| Crystal | Symmetry | System | Method | Remark | Result |
|---|---|---|---|---|---|
| hydroxylated anatase TiO2(001), with 4.7 terminal OH per nm² | - | F atom (bonded to Mo, and to Ti of the surface; F-Mo 2.06 Å, F-surface Ti 2.03 Å) of intact adsorbed MoF6, coverage 0.78 per nm² | r2SCAN ΔSCF on r2SCAN+rVV10 geometries | not checked against measurements; the real surface's full reconstruction is left out; at best metastable, as a reacted form is lower | F 1s binding energy shift relative to F bonded to Mo in gas-phase MoF6 -2.23 eV; ΔBE_initial(F 1s) vs. F bonded to Mo in MoF6(g) -0.85 eV; final-state contribution to the F 1s core-level shift relative to F bonded to Mo in gas-phase MoF6 -1.38 eV |
| Cl-covered Ge(001)-2×1 | - | neutral Se atom on Ge's site, 1.28 nm² cell | r2SCAN+rVV10 | - | d̄(Se–host), top layer, without the site's Cl 2.53 Å |
| a-SiBCN (8 at.% H, Si28B24N54C8H10 supercell) | - | one Xe atom, guest stationary in the most stable position of one cell, its centre 3.05 Å from the nearest atom of the empty glass, nearest guest–host pair Xe–N at 3.22 Å | r2SCAN+rVV10 | the glass is a bond-switching model; bonds of the glass change; counted from a lower form of the glass | Bader charge on Xe 0.02 e; maximum atomic displacement of the glass 0.77 Å; strain energy stored in the glass 0.07 eV |
| bilayer of GaSe-type Ga2SeTe (Te-Ga-Ga-Se from the bottom) on SnSe2 in AbC AccA stacking | - | registry given bottom first, anions in caps, strained to a shared lattice constant a | optB86b-vdW | not checked against measurements; rough, as the gap is nearly or fully closed | electrostatic potential offset between vacuum plateaus (top minus bottom) 71.7 mV; rigid-layer shear mode frequency 15.9 cm-1; ω_LBM (rigid layers) 25.3 cm-1 |
| a-SiO2 surface at a coverage of 4.1 OH/nm² | - | band of the Si-C stretch of CH3 bonded to Si (mixed with the skeletal bend at Si bonded to C, two N and O; one mode per cell) at the reacting site after the step O-H* + SiMe2(NMe2)2 → O-SiMe(NMe2)2* + CH4, 1.5 nm² supercell | r2SCAN+rVV10 | one small patch, and a learned potential made the glass; the product may have lower forms | proportion of the band due to the named motion 61 % |
| (1,3-cyclohexadiene)(methylcyclopentadienyl)iridium adsorbed on Ir(111), with a quarter layer of O in fcc hollows (2×2) | - | non-dissociative adsorption, θ = 0.98 nm⁻² | vdW-DF2 | not checked against measurements; partly dissociated, with a bond stretched by over 18%; a bond of the surface opens | E_slab+ads − E_slab − E_ads,free -1.16 eV |
| SiIOC(CH3)(CHC(CH3)(O)) adsorbed on Ni/Si-terminated NiSi(010) (axes b < a < c) | - | - | rev-vdW-DF2 | - | length of the longest C-O bond within the adsorbed species 1.54 Å; O–Si bond length in the adsorbate 1.96 Å; Si–I bond length in the adsorbate 2.51 Å |
| polar orthorhombic HfO2 (space group 29) with cation-site La at 6.25% and compensating O vacancies on 1.56% of the O sublattice | - | (111) thin film, in-plane biaxial strain +3%, one Hf30La2O63 quasirandom supercell, homogeneous ferroelectric switching along the Pbcm path in which O²⁻ penetrates the cation planes | LDA | not checked against measurements | energy barrier to polarisation reversal, ΔE_b 163.5 meV per formula unit; energy difference between the reversed and initial states at fixed dopant positions -3.2 meV per formula unit; P_s along c (ΔP/2) 72.6 μC/cm2 |
| amorphous In-Ga-Zn oxide (In:Ga:Zn = 5:1:6) | - | Zn atom (bonded to 4 O; 2.69 Å from the defect) at interstitial H (charge +1; as a hydroxyl; nearest metals In at 2.6 Å, In at 2.6 Å, Zn at 2.7 Å, Zn at 2.7 Å and In at 3.0 Å) | LAK on r2SCAN geometries | such values missed their lab check; a learned potential made the glass; the sign means little, as η is near 1 | ⁶⁷Zn NMR quadrupolar coupling parameter C_Q 12.8 MHz |
| rocksalt-structured Al0.67Sc0.33N with 2.08% of its cation sites taken by Mg and 2.08% by Si | - | zero external stress, random alloy modelled by one Al30Sc16SiMgN48 SQS | PBEsol | not checked against measurements | lattice parameter a 4.213 Å |
| Ti | P63/mmc | Li migration by the vacancy mechanism, on Ti's site, paired with a vacancy of Ti | r2SCAN | a structure wasn't relaxed in its final electronic state | magnetic moment of Li in the lowest-energy state 0 Bohr magnetons; relaxation volume in the lowest-energy state -6.3 Å3; minimum Li-Ti distance in the ground state 2.85 Å |
| a free-standing (111) film of 6 cation layers cut from monoclinic (P21/c) HfO2 | - | bare, doped with 2 Y for Hf and 1 O vacancy per 49 Å² cell, dopants in the second cation layer | one-shot HSE06 on r2SCAN+rVV10 orbitals and geometries | not checked against measurements | solution energy relative to bixbyite Y2O3 and monoclinic HfO2 0.103 eV per Y |